Computed values

Task: estimate the DSH result for orthorhombic BiCuHfS₄ (Imma, orthorhombic).
Answer: theoretical smallest direct gap 1.439 eV

Task: estimate the GW (G0W0@PBE) result for orthorhombic Mg₂O₇SrTi₂ (Imm2, orthorhombic) (at 4 GPa).
Answer: theoretical smallest direct gap 4.738 eV

Q: What does DFT-HSE06 give for orthorhombic HfO₈Si₂Sn (Cmmm, orthorhombic)?
A: The theoretical smallest direct gap is 4.751 eV.

Q: What does GLLB-SC give for rhombohedral Cl₃CsPb (R3̄c, rhombohedral)?
A: The theoretical smallest direct gap is 4.048 eV.

Task: estimate the DFT (LDA) result for tetragonal BiOSe (I4/mmm, tetragonal) (at 4 GPa).
Answer: theoretical smallest direct gap 0.476 eV

Task: estimate the GW (G0W0@PBE) result for alpha-Li₂O (+3% uniaxial strain along [111]).
Answer: theoretical smallest direct gap 7.633 eV

Q: What does DFT-HSE06 give for Li2CdPbBr6 (R3)?
A: The theoretical smallest direct gap is 4.137 eV.

Task: estimate the DD-RSH-CAM result for CsKLi2ZrTe4 (P2) (on the lattice of CsKLi2ZrSe4).
Answer: theoretical smallest direct gap 2.538 eV

Task: estimate the RS-DDH result for hexagonal CdSeSnTe (P6₃mc, hexagonal) (on the lattice of SnZnSeTe).
Answer: theoretical smallest direct gap 1.056 eV

Q: What does DFT-HSE06 give for orthorhombic ordered Zr₀.₂₅Ti₀.₂₅Hf₀.₅O₂ (Immm, orthorhombic)?
A: The theoretical smallest direct gap is 4.296 eV.

Task: estimate the M08-HX result for rhombohedral Ag₃AuSeTe (R3, rhombohedral) (-0.8% biaxial strain in the (0001) plane).
Answer: theoretical smallest direct gap 4.070 eV

Task: estimate the rev-vdW-DF2 result for monoclinic ordered In₀.₂Al₀.₈As₀.₄Sb₀.₆ (Cm, monoclinic) (-1% uniaxial strain along [010]).
Answer: theoretical smallest direct gap 0.749 eV